formula & system & method & remark & result \\
\hline
Im-3m Nb(110) on P-4m2 InGaSb2(100) [zincblende (110)] & - & r2SCAN+rVV10 with HSE06 band edges & this method failed a lab check: a barrier's change between two metals on one substrate & n-type SBH -0.28 eV; p-type SBH 0.39 eV \\
Zr-terminated orthorhombic perovskite-type calcium zirconate (010)/chromium(110) interface & - & r2SCAN+rVV10 with HSE06 band edges & - & n-type SBH 1.59 eV \\
GdFeO3-type SRO(100)/cubic copper tantalum sulfide (110) interface & - & r2SCAN+rVV10 with HSE06 band edges & this method failed a lab check: a barrier's change between two metals on one substrate & n-type SBH 1.86 eV; p-type SBH 0.98 eV \\
zinc telluride (110) contacted by Hf2Au & - & r2SCAN with HSE06 band edges & this method failed its lab check & n-type SBH 0.84 eV; p-type SBH 1.12 eV \\
1L tin selenide/niobium(110) interface & - & r2SCAN+rVV10 with HSE06 band edges & the sheet didn't stay whole; this method failed a lab check: a barrier's change between two contacts, against spectra & n-type SBH 0.792 eV; p-type SBH 0.753 eV \\
BaO-terminated cubic perovskite-type barium titanate (001)/bismuth(0001) interface & - & r2SCAN+rVV10 with HSE06 band edges & - & n-type SBH 2.15 eV \\
Mn5Si3-type pentatitanium trisilicide (10-10)/orthorhombic barium zinc fluoride (010) interface & - & r2SCAN+rVV10 with HSE06 band edges & this method failed a lab check: a barrier's change between two metals on one substrate & n-type SBH 0.33 eV; p-type SBH 6.84 eV \\
Zr impurity on the Ga site at the Pt(110)/β-Ga2O3(100) interface & 1.89×10¹⁴ per cm² & r2SCAN & a lone dopant may differ; an idealized interface; this method failed its lab check on Si and Ge & electron Schottky barrier height 0.63 eV; hole barrier height 2.39 eV \\
gallium phosphide (001) contacted by HfMo2 & - & r2SCAN with HSE06 band edges & this method failed its lab check & n-type SBH 1.09 eV; p-type SBH 1.14 eV \\
hexagonal niobium disilicide (0001)/triclinic In4Sn3O12(001) interface & - & r2SCAN+rVV10 with HSE06 band edges & this method failed a lab check: a barrier's change between two metals on one substrate & n-type SBH -0.25 eV; p-type SBH 3.03 eV \\
monolayer WSe2 on VN(100) & - & r2SCAN+rVV10 with HSE06 band edges & this method failed a lab check: a barrier's change between two contacts, against spectra & n-type SBH 0.437 eV; p-type SBH 1.313 eV \\
cadmium selenide (0001) contacted by ScNiGa2 & - & r2SCAN with HSE06 band edges & this method failed its lab check & n-type SBH -0.45 eV; p-type SBH 1.86 eV \\